r2SCAN gives Sn4Al2Sr3 (0 1 0) (No. 12) (d_slab = 6.8 Å) a work function of 3.3 eV. r2SCAN predicts that PtFe3 (0001) (No. 166) (d_slab = 5.2 Å) has a work function of 4.5 eV. EV93 gives the (110) surface of TaW2Mo8 (C2/m) (12.4 Å film) a work function of 3.5 eV. LDA gives a (11-20) surface slab of AuPt2Fe (~8 Å thick, outermost Au replaced by Li) a work function of 4.4 eV. r2SCAN gives In3Mg4 (0001) (No. 176) (d_slab = 10.6 Å) a work function of 3.8 eV. LDA gives a freestanding sheet of tetragonal antiperovskite Li2HOCl (thickness of 5 layers) (remark: doubtful) a work function of 8.6 eV. PBEsol gives CrTiHf2N4 (1 0 0) (No. 119) (d_slab = 8.8 Å) a work function of 2.9 eV. PBEsol gives Zn6IrCa2 (10-10) (No. 164) (d_slab = 9.6 Å) a work function of 3.0 eV.